Within r²SCAN, Am$_2$Ru$_2$O$_7$ (space group Fd-3m) is found to have an average volume per atom of 12 Å^3/atom. Pt$_7$InSn$_2$Bi$_2$ (space group I4/mmm) was studied in r²SCAN, where its average volume per atom equals 21 Å^3/atom. Tl$_2$TcCl$_6$ (space group P-3m1) was studied in r2SCAN+rVV10, where its average volume per atom equals 26 Å^3/atom. Within r2SCAN+rVV10, ReO3Cl (space group P21/c) is found to have an average volume per atom of 18 Å^3/atom. Within r2SCAN+rVV10, Y$_6$BiSe$_4$ (space group Cmcm) is found to have an average volume per atom of 26 Å^3/atom. Within r²SCAN, Ni$_4$Si (space group I4/m) is found to have an average volume per atom of 10 Å^3/atom. Within r²SCAN, Sc$_3$Bi (space group I4/mmm) is found to have an average volume per atom of 24 Å^3/atom. Within r²SCAN, TiRh$_6$Ir (space group Fm-3m) is found to have an average volume per atom of 14 Å^3/atom. CrRhGa$_2$ (space group Fm-3m) was studied in r²SCAN, where its average volume per atom equals 14 Å^3/atom. Within r²SCAN, MnNiRh6 (space group P4/mmm) is found to have an average volume per atom of 13 Å^3/atom. La$_6$ZnBi$_2$ (space group P-62m) was studied in r2SCAN+rVV10, where its average volume per atom equals 34 Å^3/atom. Within r2SCAN+U, KNpO$_2$(CO$_3$) (space group P6$_3$/mmc) is found to have an average volume per atom of 14 Å^3/atom. Within r²SCAN, CaLa$_3$Ni$_8$ (space group R3m) is found to have an average volume per atom of 16 Å^3/atom. Within r2SCAN+rVV10, C10H14ClN5O4 (space group P21/m) is found to have an average volume per atom of 9 Å^3/atom. Within r²SCAN, CoRu$_3$ (space group P-6m2) is found to have an average volume per atom of 13 Å^3/atom. Within r²SCAN, Pd$_{13}$Pt$_3$ (space group Amm2) is found to have an average volume per atom of 15 Å^3/atom.